Calculated properties

amorphous In-Zn oxide (In:Zn = 1:2), O atom (bonded to 1 In and 3 Zn; 2.54 Å from the defect) at an O vacancy holding one H (charge -1; as H on metal; the missing O was bonded to 4 Zn; nearest metals Zn at 1.6 Å, Zn at 1.6 Å, Zn at 1.8 Å, Zn at 2.1 Å and Zn at 3.3 Å) | LAK on r2SCAN geometries (remark: such values missed their lab check; a learned potential made the glass; it may ionize in a larger cell; metals trap two of the electrons, and in HSE06 such forms are almost never as stable as charge +1) | C_Q(¹⁷O): 1.97 MHz
a-In-Zn-O (cation ratio In:Zn = 5:1), O atom (bonded to 4 In; 2.91 Å from the defect) at an O vacancy (charge 0; the missing O was bonded to 3 In; nearest metals In at 2.3 Å, In at 2.3 Å, In at 2.4 Å, In at 2.8 Å and In at 3.2 Å) | HSE06 on r2SCAN geometries (remark: such values missed their lab check; a learned potential made the glass) | C_Q(¹⁷O): 2.57 MHz
a-InGaZnO4 obtained at a quenching rate of 3 K ps⁻¹, O atom (bonded to 3 In; to 2 In and 1 Ga without the defect; 3.30 Å from the defect) at interstitial H (charge -1; as H on metal; nearest metals Zn at 1.6 Å, Ga at 1.7 Å, Zn at 3.0 Å, Ga at 3.2 Å and In at 3.3 Å) | HSE06 on r2SCAN geometries (remark: such values missed their lab check; a learned potential made the glass; usually not the lowest form at this charge) | C_Q(¹⁷O): 3.51 MHz